Calculated properties

When Sb₂S₃ (100) (Pnma) covered by TiIr₃ (100) (Pm3̄m) is calculated with r²SCAN+rVV10, the shortest distance across is 2.23 Å and the interface dipole is -0.193 eV. When RbSmO₂ (101̄4) (R3̄m) covered by CoSi₂ (110) (Fm3̄m), lattice match 3 is calculated with r²SCAN+rVV10, the shortest distance across is 1.67 Å and the interface dipole is 2.70 eV. When MoS₂ (0001) (P6₃/mmc) covered by LaMg (111) (Pm3̄m) is calculated with r²SCAN+rVV10, the shortest distance across is 2.60 Å and the interface dipole is -1.21 eV. We ran r²SCAN+rVV10 on P-6m2 WN(0001) on R-3c CaCO3(0001) and found that its shortest distance across is 2.05 Å and its interface dipole is 1.72 eV.